Q: What does r2SCAN on r2SCAN+rVV10 geometries give for a surface Ga atom (bonded to 3 O, and to Cl of the adsorbate; 1.1 Å below the adsorbate-free surface's top heavy atom) beside reacted SiHCl3 (split into Cl2HSi (on O and Zn) and Cl (on Ga)) on bare amorphous InGaZnO4 (coverage 0.86 per nm²) (remark: one small patch, and a learned potential made the glass; other products may be lower)?
A: The Bader charge on Ga in the ground state is 1.83 e and the Q_Bader of Ga (final state, incl. core-hole charge) is 2.20 e.

Q: What does r2SCAN give for the C-H pair (C_As–H_i) in CuAu-type In0.5Ga0.5As (In and Ga in alternate (001) planes (the real alloy is mostly random), charge 0, atom: Ga with 1 C at 2.00 Å and 3 As at 2.48 to 2.54 Å, 2.0 Å from the defect)?
A: The ground-state Bader charge of Ga is 0.84 e and the Δq_Bader(Ga) relative to the pristine bulk is 0.16 e.

Q: What does r2SCAN give for the F-F pair (F_N–F_N) in alpha-GaN (in the q = 0 charge state)?
A: The Q_Ga (Bader, single atom at r = 1.9 Å from the defect centre) is 1.06 e, the Bader charge on a single Ga atom at 2.4 Å from the defect centre, the lower of 2 distinct values there is 1.57 e, the Ga QTAIM charge (single atom, 2.4 Å from the defect centre, higher-valued of 2 site types there) is 1.68 e, the Q_Ga (Bader, single atom at r = 2.5 Å from the defect centre) is 1.23 e, the Q_N (Bader, single atom at r = 2.5 Å from the defect centre) is -1.59 e and the Q_Ga (Bader, single atom at r = 2.7 Å from the defect centre) is 1.67 e.

Task: estimate the r2SCAN result for a single Ga impurity in OSG (SiCOH) with a CH3/Si ratio of 1 (charge state +1, averaged over the lowest-energy site in each cell) (remark: the glass is a bond-switching model).
Answer: Bader charge on the Ga atom 0.82 e and net magnetic moment (spin) 0 Bohr magnetons

Task: estimate the r2SCAN result for W on Ga's site in β-Ga2O3 (C2/m) (charge +3, on the Ga site with 6 O at 1.94 to 2.07 Å, atom: Ga with 6 O at 1.89 to 2.24 Å, 3.2 Å from the defect).
Answer: ground-state Bader charge of Ga 1.99 e and Δq_Bader(Ga) relative to the pristine bulk -0.01 e

Task: estimate the r2SCAN on r2SCAN+rVV10 geometries result for a Ga atom (bonded to 3 C, and to N of the surface) of intact adsorbed GaMe3 on AlN(0001) with three NH2 and one NH3 per four outermost Al atoms, one on each (coverage 1.00 × 10¹⁴ cm⁻²) (remark: the slab has an unscreened polarization field).
Answer: Bader charge on Ga in the ground state 1.28 e, Q_Bader of Ga (final state, incl. core-hole charge) 1.53 e and core-hole-induced increase in the adsorbate's Bader electron count (overestimates CT) 0.18

Task: estimate the r2SCAN result for the O-H pair (O_As–H_i) in zincblende GaAs (in the q = 0 charge state).
Answer: Ga Bader charge (mean of 2 atoms, 2.2 Å from defect centre) 0.92 e, Q_Ga (Bader, single atom at r = 2.3 Å from the defect centre) 0.92 e, Q_Ga (Bader, single atom at r = 2.6 Å from the defect centre) 0.70 e, As Bader charge (mean of 4 atoms, 3.8 Å from defect centre) -0.67 e, As Bader charge (mean of 3 atoms, 4.0 Å from defect centre) -0.67 e and As Bader charge (mean of 3 atoms, 4.1 Å from defect centre) -0.66 e

Q: What does r2SCAN on r2SCAN+rVV10 geometries give for a Ga atom (in C2H6Ga; bonded to 2 C, and to 2 O of the surface) of the adsorbed product of the step O-H* + GaMe3 → O-GaMe2* + CH4 on hydroxylated α-Al2O3 (0001) facet with bridge-bonded OH at a surface concentration of 15.3/nm² (coverage 0.73 × 10¹⁴ cm⁻²) (remark: the product may have lower forms)?
A: The Bader charge on Ga in the ground state is 1.52 e, the Q_Bader of Ga (final state, incl. core-hole charge) is 1.83 e and the core-hole-induced increase in the adsorbate's Bader electron count (overestimates CT) is 0.27.

Q: What does r2SCAN give for Ga substituting for B at the (111) coherent twin boundary in BN (F-43m, cubic) (rotational twin, charge state 0)?
A: The Bader charge of Ga at the site nearest the fault plane is 1.72 e, the nearest-neighbor distance of Ga on the site nearest the fault plane is 1.79 Å, the QTAIM charge of Ga at a site remote from the fault is 1.72 e, the nearest-neighbor distance of Ga far from the fault is 1.787 Å and the relaxation volume far from the fault is 9.7 Å^3.

Q: What does rev-vdW-DF2 give for Ga adatom on a free-standing 1H-NbS2 monolayer containing a single top-layer S vacancy (adsorbed from above)?
A: The Bader charge on the Ga atom is 0.59 e, the Hirshfeld magnetic moment of Ga is 0.00 Bohr magnetons, the net magnetic moment (spin) is 0 Bohr magnetons and the nearest-neighbour Ga–S distance is 2.66 Å.

Task: estimate the r2SCAN+rVV10 result for Ga adatom on freestanding h-BN (monolayer) with a four-atom pore, made by removing one N and its three neighbours, with each of the 6 rim atoms capped by a single H (as adsorbed).
Answer: Bader charge on the Ga atom 0.05 e, Hirshfeld magnetic moment of Ga 0.74 Bohr magnetons, net magnetic moment (spin) 1 Bohr magnetons, nearest-neighbour Ga–B distance 2.81 Å and nearest-neighbour Ga–N distance 2.83 Å

Task: estimate the r2SCAN result for Ga on Ta's site at the top of the slip by 1/2[1-11] on (110) in Ta (Im-3m).
Answer: Bader charge of Ga at the site nearest the fault plane -0.80 e, nearest-neighbor distance of Ga on the site nearest the fault plane 2.794 Å, QTAIM charge of Ga at a site remote from the fault -0.77 e, nearest-neighbor distance of Ga far from the fault 2.874 Å and relaxation volume far from the fault -2.6 Å^3

Q: What does r2SCAN give for a missing P atom (v_P) in zincblende GaP (F-43m, cubic) (charge -1, atom: Ga with 3 P at 2.38 to 2.58 Å and 1 Ga at 2.77 Å, 2.0 Å from the defect) (remark: the vacancy's electrons may be shared out unevenly)?
A: The ground-state Bader charge of Ga is 0.55 e and the Δq_Bader(Ga) relative to the pristine bulk is -0.25 e.

Q: What does r2SCAN give for Ga on W's site in amorphous WN (mean over sites) (remark: a learned potential made the glass)?
A: The Bader charge on the Ga atom is 1.20 e, the Ga Bader volume is 10.3 Å^3, the μ(Ga) is 0.0 Bohr magnetons and the distance from Ga to its nearest neighbor is 1.96 Å.

Task: estimate the r2SCAN result for Ga on W's site at the top of the slip by 1/2[1-11] on (110) in W (Im-3m).
Answer: Bader charge of Ga at the site nearest the fault plane -0.12 e, nearest-neighbor distance of Ga on the site nearest the fault plane 2.731 Å, QTAIM charge of Ga at a site remote from the fault -0.04 e, nearest-neighbor distance of Ga far from the fault 2.769 Å and relaxation volume far from the fault -1.3 Å^3

Task: estimate the r2SCAN+rVV10 result for Ga adatom on a free-standing 1T-ZrS2 monolayer containing a single top-layer S vacancy (adsorbed from above).
Answer: Bader charge on the Ga atom 0.31 e, nearest-neighbour Ga–S distance 2.60 Å and nearest-neighbour Ga–Zr distance 3.37 Å

Q: What does r2SCAN give for the Ga-vacancy pair (Ga_Hf–v_O) in ordered Hf0.5Zr0.5O2 (Pc, monoclinic) (polar orthorhombic phase, Hf and Zr in alternate (001) planes, charge +1, on the O site with 2 Hf at 2.04 to 2.14 Å and 1 Zr at 2.17 Å, atom: Ga with 6 O at 1.89 to 2.46 Å, part of the defect)?
A: The ground-state Bader charge of Ga is 1.96 e.